r2SCAN+rVV10 run on C2H4N12 (P21/c) finished: C 2p orbital occupancy per atom = 2.1, band center ε_2p − E_VBM of occupied C states = -6.14 eV, H 1s orbital occupancy per atom = 0.5, band center ε_1s − E_VBM of occupied H states = -6.59 eV, N 2p orbital occupancy per atom = 3.3, band center ε_2p − E_VBM of occupied N states = -4.35 eV
r2SCAN+rVV10 run on C4H5NO3 (P2_12_12_1, #19) finished: N 2p orbital occupancy per atom = 3.2, band center ε_2p − E_VBM of occupied N states = -6.12 eV